| Crystal | Case | Method | Remark | Charge state stable throughout the band gap of Si0.75Ge0.25 [e] |
|---|---|---|---|---|
| regular Si-Si bond with added 2 H near the interface of SiO2 on Si0.75Ge0.25(001) strained to Si | 1.6 Å into the Si0.75Ge0.25 from interface 1 | TASK | one site in one model; shallow levels aren't counted; includes a wider rearrangement of the stack; its depth differs with its charge | 0.00 |